First-principles data

TiNiPd2 (space group P4/mmm) / EAM (force field) / Hill-averaged shear modulus GH: 39.87 GPa / Young's modulus (Voigt–Reuss–Hill average): 108.8 GPa / single-crystal elastic constant C11: 158.6 GPa / single-crystal elastic constant C12: 128.8 GPa / single-crystal elastic constant C13: 117.4 GPa / single-crystal elastic constant C33: 165.8 GPa
Ti4Ni3 (space group P6/mmm) / EAM (force field) / Hill-averaged shear modulus GH: 48.10 GPa / Young's modulus (Voigt–Reuss–Hill average): 128.2 GPa / single-crystal elastic constant C11: 230.4 GPa / single-crystal elastic constant C12: 101.1 GPa / single-crystal elastic constant C13: 59.98 GPa / single-crystal elastic constant C33: 244.1 GPa
Ga2Te5 (space group Cmc21) / rVV10 / Hill-averaged shear modulus GH: 11.87 GPa / Young's modulus (Voigt–Reuss–Hill average): 30.20 GPa / largest normal-mode wavenumber at the simulation cell's Brillouin-zone center: 226.5 cm-1 / ν_VRH: 0.272
ordered In0.5Al0.5P0.5Sb0.5 (space group Pm) / PBEsol / Hill-averaged shear modulus GH: 29.77 GPa / Young's modulus (Voigt–Reuss–Hill average): 76.53 GPa / largest normal-mode wavenumber at the simulation cell's Brillouin-zone center: 380.1 cm-1 / ν_VRH: 0.285 / theoretical Vickers hardness (Hv, empirical model): 4.495 GPa / polycrystalline longitudinal sound velocity: 4.672 km/s
Ir3Zn (space group I4/mmm) / PET-OMat-S (machine-learned potential) / Hill-averaged shear modulus GH: 121.1 GPa / Young's modulus (Voigt–Reuss–Hill average): 315.3 GPa / single-crystal elastic constant C11: 375.5 GPa / single-crystal elastic constant C12: 212.3 GPa / single-crystal elastic constant C13: 202.8 GPa / single-crystal elastic constant C33: 400.3 GPa
NaCdGaTe3 (space group Cm) / MACE-MPA-0 (machine-learned potential) (remark: doubtful: the cell is unstable against strain in DFT) / Hill-averaged shear modulus GH: 7.95 GPa / Young's modulus (Voigt–Reuss–Hill average): 21.62 GPa / ν_VRH: 0.361 / polycrystalline longitudinal sound velocity: 2.848 km/s / polycrystalline shear wave velocity: 1.329 km/s / ΘD (elastic): 134.7 K
YHOSe (space group P21/m) / PBEsol / Hill-averaged shear modulus GH: 26.98 GPa / Young's modulus (Voigt–Reuss–Hill average): 71.29 GPa / ν_VRH: 0.321 / polycrystalline longitudinal sound velocity: 4.653 km/s / polycrystalline shear wave velocity: 2.390 km/s / ΘD (elastic): 314.6 K
ordered InAs0.5Sb0.5 (space group Pmm2) / PET-OMAD-S (machine-learned potential) / Hill-averaged shear modulus GH: 20.55 GPa / Young's modulus (Voigt–Reuss–Hill average): 53.64 GPa / ν_VRH: 0.305 / theoretical Vickers hardness (Hv, empirical model): 3.103 GPa / polycrystalline longitudinal sound velocity: 3.601 km/s / polycrystalline shear wave velocity: 1.906 km/s